Calculations on magnesium tellurite (Pnma, no. 62) with r2SCAN+U yield a shear modulus of 63 GPa and a Young's modulus of 155 GPa. With r²SCAN, we obtain for K<sub>2</sub>ZrO<sub>2</sub>(O<sub>2</sub>) (P-1, no. 2) (ISPIN = 1) a shear modulus of 17.3 GPa and a Young's modulus of 45.3 GPa. With r²SCAN, we obtain for Nd<sub>2</sub>Ru<sub>2</sub>Al<sub>2</sub>B (I4/mmm, no. 139) a shear modulus of 70 GPa and a Young's modulus of 171 GPa. Calculations on Co<sub>5</sub>Ga<sub>3</sub> (Cmmm, no. 65) with r²SCAN yield a shear modulus of 90 GPa and a Young's modulus of 234 GPa. Calculations on CoOsGe<sub>2</sub> (P2<sub>1</sub>, no. 4) with r²SCAN yield a shear modulus of 85 GPa and a Young's modulus of 222 GPa. Calculations on W42Tc6Si11 (P4mm) with r²SCAN yield a shear modulus of 165 GPa and a Young's modulus of 416 GPa. With r²SCAN, we obtain for Zr<sub>30</sub>BeIn<sub>4</sub>CBi<sub>18</sub> (P31m, no. 157) a shear modulus of 56 GPa and a Young's modulus of 141 GPa. Calculations on Pb2Lu2Bi4O11 (Cm) with r2SCAN+U yield a shear modulus of 31 GPa and a Young's modulus of 80 GPa. Calculations on HgPaF7 (P21/m) with r2SCAN+rVV10 yield a shear modulus of 16 GPa and a Young's modulus of 44 GPa. With r2SCAN+rVV10, we obtain for Ca<sub>2</sub>LaNi<sub>5</sub> (P-3m1, no. 164) a shear modulus of 26 GPa and a Young's modulus of 66 GPa. Calculations on Li<sub>2</sub>Cu<sub>2</sub>SiTe<sub>3</sub>Se (Cm, no. 8) with r²SCAN yield a shear modulus of 24 GPa and a Young's modulus of 61 GPa. With r²SCAN, we obtain for Ru<sub>4</sub>Zn<sub>2</sub>Si<sub>3</sub> (I4/mmm, no. 139) a shear modulus of 97 GPa and a Young's modulus of 252 GPa. With r²SCAN, we obtain for ThCr2Si2-type SmCo2Si2 a shear modulus of 104 GPa and a Young's modulus of 253 GPa. Calculations on CsLi<sub>2</sub>Au<sub>4</sub> (P4/mmm, no. 123) with PBEsol yield a shear modulus of 17 GPa and a Young's modulus of 47 GPa. With r2SCAN+U, we obtain for Ni31MnO32 (Immm) a shear modulus of 106 GPa and a Young's modulus of 273 GPa. With r²SCAN, we obtain for SmRh2Ge2 (I4/mmm) a shear modulus of 73 GPa and a Young's modulus of 188 GPa. With r²SCAN, we obtain for tungsten trioxide (P2/c, no. 13) a shear modulus of 26 GPa and a Young's modulus of 70 GPa. With r²SCAN, we obtain for MgSeO<sub>3</sub>·2H<sub>2</sub>O (P2<sub>1</sub>/c, no. 14) a shear modulus of 27 GPa and a Young's modulus of 69 GPa. With r²SCAN, we obtain for TmAu<sub>2</sub>Cd (Fm-3m, no. 225) a shear modulus of 28 GPa and a Young's modulus of 77 GPa. With r²SCAN, we obtain for Sc<sub>3</sub>SiB<sub>6</sub> (Cmcm, no. 63) a shear modulus of 158 GPa and a Young's modulus of 364 GPa. With r²SCAN, we obtain for GaB<sub>31</sub>N<sub>32</sub> (P-43m, no. 215) a shear modulus of 376 GPa and a Young's modulus of 850 GPa. Calculations on PdPtInPb (Cmcm, no. 63) with PBEsol yield a shear modulus of 33 GPa and a Young's modulus of 90 GPa. Calculations on Sr<sub>12</sub>Ag<sub>4</sub>Te<sub>15</sub> (C2/m, no. 12) with r²SCAN yield a shear modulus of 13 GPa and a Young's modulus of 34 GPa. With r²SCAN, we obtain for CaGaAlSiN<sub>4</sub> (P3<sub>1</sub>, no. 144) a shear modulus of 121 GPa and a Young's modulus of 297 GPa. Calculations on CsNb<sub>3</sub>O<sub>8</sub> (Cmcm, no. 63) with r²SCAN yield a shear modulus of 16 GPa and a Young's modulus of 44 GPa. With r2SCAN+rVV10, we obtain for NiTiF<sub>8</sub> (C2/c, no. 15) a shear modulus of 20 GPa and a Young's modulus of 50 GPa. With r²SCAN, we obtain for RuPdZn<sub>6</sub> (Fm-3m, no. 225) a shear modulus of 53 GPa and a Young's modulus of 142 GPa. With r2SCAN+rVV10, we obtain for Cs<sub>5</sub>HgCl<sub>4</sub> (P4/mmm, no. 123) a shear modulus of 10 GPa and a Young's modulus of 24 GPa. Calculations on Li<sub>6</sub>Nb<sub>2</sub>O<sub>7</sub> (P-1, no. 2) with r²SCAN yield a shear modulus of 67 GPa and a Young's modulus of 165 GPa. Calculations on Nb2Ni3Si (P63/mmc) with r²SCAN yield a shear modulus of 119 GPa and a Young's modulus of 304 GPa. Calculations on Nb<sub>3</sub>CuC<sub>2</sub>S<sub>2</sub> (P3m1, no. 156) with r²SCAN yield a shear modulus of 105 GPa and a Young's modulus of 267 GPa. Calculations on NpNbC<sub>2</sub> (R-3m, no. 166) with r²SCAN yield a shear modulus of 140 GPa and a Young's modulus of 346 GPa.